formula & space group & method & formation energy [eV per atom] \\
\hline
AlPdAgZr & F-43m & LDA & -0.55 \\